Simulation summary

- polar o-phase (Pca21) HfO₂ (001) film with 6 layers of metal ions and vacuum on both sides, polar c axis, 2 HF adsorbed on each surface per 26 Å² cell, surfaces labeled by the as-cut polarization: HSE06 on r²SCAN+rVV10 geometries (remark: not checked against measurements; the film left that phase as it relaxed, and what it became depends on the search; sensitive to the arrangement of H) vacuum level step across the film (positive-polarization side minus negative-polarization side) 0.00 eV
- isolated Ir(ads) on biaxially strained Ag(111) (ε = −3%, compressive): transition-state theory on PBEsol with r²SCAN+rVV10's prefactor (remark: not checked against measurements; functionals disagree on its spin; only a scale, as the barrier is under 3 kT) single-path hopping rate in the most favourable direction at 100 °C 7.7e+10 s⁻¹, single-path hopping rate in the most favourable direction at 250 °C 1.8e+11 s⁻¹, single-path hopping rate in the most favourable direction at 400 °C 2.9e+11 s⁻¹